Task: estimate the r2SCAN molecular dynamics result for the selenium recoil atom in WSe₂ (tungsten diselenide) (2H phase, one run with a 46.9 eV PKA bonded to 3 W atoms, 150-atom cell at 0 K, r2SCAN+rVV10 lattice constants, PKA launched ~3° off [0001̄] and 128° from the vector to a bonded neighbour, aimed 0.2 Å wide of the W atom 4.9 Å in front).
Answer: displacement of the primary knock-on atom from its lattice site at 696.85 fs 0.12 angstrom, displacement of the primary knock-on atom from its lattice site at 1039.26 fs 0.34 angstrom and displacement of the primary knock-on atom from its lattice site at 1562.83 fs 0.10 angstrom

Task: estimate the r2SCAN molecular dynamics result for the nitrogen recoil atom in BN (boron nitride) in F4̄3m (primary knock-on atom with 4 bonds to B, given 29.7 eV of kinetic energy roughly 3° from [110], 33° from head-on with a bonded neighbor, aimed 0.1 Å wide of the N atom 2.5 Å ahead, one 184-atom simulation at 0 K).
Answer: displacement of the primary knock-on atom from its lattice site at 26.81 fs 2.21 angstrom, displacement of the primary knock-on atom from its lattice site at 38.47 fs 2.40 angstrom, displacement of the primary knock-on atom from its lattice site at 57.71 fs 2.39 angstrom, displacement of the primary knock-on atom from its lattice site at 86.52 fs 2.13 angstrom and displacement of the primary knock-on atom from its lattice site at 131.61 fs 2.31 angstrom